Computed values

bare Cu(111), S atom (bonded to C and S, and to Cu of the surface; one of 2 alike) of intact adsorbed Me2S2, coverage 1.14 per nm² | RPBE ΔSCF on r2SCAN+rVV10 geometries (remark: not checked against measurements; at best metastable, as a reacted form is lower) | core-level S 2p3/2 binding-energy shift (relative to S bonded to C and S in gaseous Me2S2, after adding the adsorbate-free surface's work function): -1.11 eV
bare TiN(100) surface, S atom (bonded to 2 O, and to Ti of the surface) of intact adsorbed SO2, 0.86 nm⁻² coverage | PBEsol ΔSCF on r2SCAN+rVV10 geometries (remark: not checked against measurements) | core-level S 2p3/2 binding-energy shift (relative to S bonded to 2 O in gaseous SO2, after adding the adsorbate-free surface's work function): -7.16 eV
zinc-blende ZnS(110) surface with one H₂S for every top-layer Zn, a third of them dissociated into SH and H, S atom (in C2H6S; bonded to H and C, and to Zn of the surface; donating an H bond to S) of reacted EtSH (bonded to the surface, from which H2S came loose), 0.82 nm⁻² coverage | r2SCAN ΔSCF on r2SCAN+rVV10 geometries (remark: not checked against measurements; the surface is metastable, as it has a lower form; other products may be lower) | core-level S 2p3/2 binding-energy shift (relative to S bonded to H and C in gaseous EtSH): -0.89 eV | initial-state part of the S 2p3/2 shift (relative to S bonded to H and C in gaseous EtSH): 1.17 eV | final-state (screening) part of the S 2p3/2 shift (relative to S bonded to H and C in gaseous EtSH): -2.06 eV
clean Rh(111), S atom (bonded to H and C, and to 2 Rh of the surface) of intact adsorbed MeSH, 1.01 nm⁻² coverage | RPBE ΔSCF on r2SCAN+rVV10 geometries (remark: not checked against measurements; at best metastable, as a reacted form is lower) | core-level S 2p3/2 binding-energy shift (relative to S bonded to H and C in gaseous MeSH, after adding the adsorbate-free surface's work function): -0.36 eV